MACE-MPA-0 (machine-learned potential) run on Li2CP2 [I4/mmm] (remark: doubtful: it relaxed to a cell whose proportions differ from the given one's by over 8%) finished: C44 = 3.84 GPa, Poisson's ratio (Hill) = 0.437, longitudinal wave velocity of the polycrystalline aggregate = 4.427 km/s, isotropic aggregate VS = 1.482 km/s, Debye temperature from elastic constants = 175.7 K
SevenNet-l3i5 (machine-learned potential) run on As2BaTi [P63/mmc] finished: C44 = 32.87 GPa, Poisson's ratio (Hill) = 0.330, longitudinal wave velocity of the polycrystalline aggregate = 4.178 km/s, isotropic aggregate VS = 2.106 km/s, Debye temperature from elastic constants = 237.3 K
MACE-MPA-0 (machine-learned potential) run on CaFeCoSiGe [P4mm] finished: C44 = 60.39 GPa, Poisson's ratio (Hill) = 0.269, longitudinal wave velocity of the polycrystalline aggregate = 5.632 km/s, isotropic aggregate VS = 3.164 km/s, Debye temperature from elastic constants = 417.6 K
MACE-MPA-0 (machine-learned potential) run on Cd3Cu4Rh [I4/mmm] finished: C44 = 62.77 GPa, Poisson's ratio (Hill) = 0.356, longitudinal wave velocity of the polycrystalline aggregate = 4.019 km/s, isotropic aggregate VS = 1.901 km/s, Debye temperature from elastic constants = 255.8 K
PET-OMat-S (machine-learned potential) run on Ag2LiNbSe4 [P-42m] finished: C44 = 4.91 GPa, Poisson's ratio (Hill) = 0.257
PET-MAD-S 1.6 (machine-learned potential) run on CdLa2Rh3 [R-3m] finished: C44 = 25.38 GPa, Poisson's ratio (Hill) = 0.359, longitudinal wave velocity of the polycrystalline aggregate = 3.897 km/s, isotropic aggregate VS = 1.827 km/s, Debye temperature from elastic constants = 225.3 K
BLYP run on CdInSSb [R3m] finished: C44 = 16.01 GPa, Poisson's ratio (Hill) = 0.301, longitudinal wave velocity of the polycrystalline aggregate = 3.619 km/s, isotropic aggregate VS = 1.932 km/s, Debye temperature from elastic constants = 199.8 K
CHGNet 0.3.0 (machine-learned potential) run on BaHfO8V2 [P-3m1] finished: C44 = 18.10 GPa, Poisson's ratio (Hill) = 0.326, longitudinal wave velocity of the polycrystalline aggregate = 4.152 km/s, isotropic aggregate VS = 2.108 km/s, Debye temperature from elastic constants = 271.6 K